ωB97M-V//ωB97X-D3(BJ) predicts that the gas-phase dissociation ZnMe(NCO)⁻ → ZnMe + NCO⁻ (remark: not checked against measurements) has a dissociation energy D_0 of 1.33 eV.
r2SCAN+rVV10 gives the reaction Ru(C6H6)(chd) → C12H13Ru* + H* (by C-H scission; Ru(C6H6)(chd) = (benzene)(1,3-cyclohexadiene)ruthenium) at a full inhibitor layer of acetylacetone (enol) (bound by Hacac → C5H7O2* + ½ H2; 2.5 per nm²) on clean Ru(0001) surface (surface cell area 1.57 nm²) (remark: an unconfirmed saddle; the inhibitors move aside, over an unknown barrier) a Bader charge on the reacting C atom in the transition state of -0.21 e and a Bader charge on the reacting H atom in the transition state of -0.03 e.
r2SCAN+rVV10 on r2SCAN geometries gives one impact of a neutral 50 eV Ar atom on clean W(110) surface (incident along the normal, on a line that passes 0.87 Å from W at the top and 0.84 Å from W 2.1 Å below the top, slab at 0 K, at the moment of the greatest force on the projectile) (remark: not checked against measurements; one trajectory, not a mean) a potential energy referenced to the undisturbed surface and a distant projectile of 29.10 eV.
transition-state theory on r2SCAN+rVV10 predicts that a single Mo adatom at a close-packed step on Mo(110) with Bi in every other edge site (remark: this method missed its lab check on barriers; the adatom is metastable, as it's lower once it enters or rearranges the surface; the slab's magnetism may be an artefact; the added element's arrangement is assumed) has a rate constant k(25 °C) per path for descent of the step by hopping of 1.6e-22 s⁻¹, a rate constant k(100 °C) per path for descent of the step by hopping of 1.6e-15 s⁻¹, a rate constant k(250 °C) per path for descent of the step by hopping of 1.5e-07 s⁻¹ and a rate constant k(400 °C) per path for descent of the step by hopping of 0.0040 s⁻¹.
rev-vdW-DF2 gives *CH3CH → *CH3C + *H on RuAl(100) (Al-terminated) (remark: this method missed its lab check) a barrier height from the adsorbed reactant to the transition state of 1.44 eV.
rev-vdW-DF2 predicts that the band of the torsion of OH bonded to Si (the lower in wavenumber of 2 such; one mode per cell) at the reacting site after the step O-H* + SiPh(OMe)3 → O-SiPh(OMe)2* + MeOH on α-cristobalite SiO2(101) with a single-silanol density of 4.9 nm⁻² (1.6 nm² surface cell) (remark: not checked against measurements; the product may have lower forms; less sure, as it couples to atoms that were held) has an IR intensity per cell from the dynamic dipole normal to the surface of 34 km/mol.
rev-vdW-DF2 gives subsurface interstitial H under the Cu(100) surface (1.7 H atoms/nm², most stable site up to 2.15 Å deep) a H vibrational frequency (lowest of three modes, frozen lattice) of 663 cm-1, a wavenumber ν̃ of the second highest of three localised hydrogen vibrations in a static lattice of 669 cm-1 and a ν_max(H) (highest of 3 modes, fixed host) of 782 cm-1.
r2SCAN+rVV10 predicts that the etch step (*Si)3Si(OH) + HBr(g) → (*Si)3SiBr + H2O(g) (HBr replacing OH) on OH-terminated Si(111) (one OH per top-layer Si) (cell area 1.15 nm²) (remark: its k-points omit Γ, so the gap may be too wide; the saddle covers only a later part of the step) has a computed gap between the highest occupied and lowest unoccupied levels of the thin slab at the TS, including surface states of 1.30 eV.
HSE06-D3(BJ)//r2SCAN+rVV10 predicts that the reaction MoF6 → MoF5* + F* (opening one of the surface's Si-N bonds) on β-Si3N4(0001) slab carrying 6.0 OH and 6.0 NH surface groups per nm² (surface cell area 1.50 nm²) (remark: r2SCAN+rVV10 missed its lab check on barriers; a lower path may exist; includes a surface proton's move; other bonds change too; the slab has a lower form) has a ΔE‡ (from the adsorbed state) of 3.02 eV.
r2SCAN meta-GGA gives an O atom (bonded to 2 In and 2 Ga; 3.64 Å from the defect) at an O vacancy (charge 0; the missing O was bonded to 3 Ga; nearest metals Ga at 1.5 Å, Ga at 1.6 Å, Ga at 2.3 Å, In at 3.1 Å and Ga at 3.4 Å) in amorphous oxide of In and Ga in the atomic ratio 1:5 (remark: such values missed their lab check; a learned potential made the glass; the sign means little, as η is near 1) a nuclear quadrupole coupling constant C_Q of ¹⁷O of -1.93 MHz and an electric field gradient asymmetry parameter of 0.93.
LAK on r2SCAN geometries gives 7.6×10²⁰ cm⁻³ P-doped SiC (polytype 3C, F-43m, C-site dopant fraction 1.56%) (regularly spaced neutral dopants, constrained to the pristine r2SCAN cell, no SO coupling) (remark: the same calculation in HSE06 missed its lab check) a computed ΔE_g on doping (host-like band edges) of -0.081 eV.
r2SCAN+rVV10 on rescaled rev-vdW-DF2 geometries gives substitutional Cl on one Si site 2.7 Å below the Si-terminated IrSi(011) surface (axis convention b < a < c) (remark: the same calculation in rev-vdW-DF2 missed its lab check on pure metals; a whole plane shifted sideways, so it may depend on the slab's size; reference state: a whole plane shifted sideways, so it may depend on the slab's size) a segregation energy relative to the equivalent site 4.5 Å below the surface (negative if this site is favored) of 0.57 eV.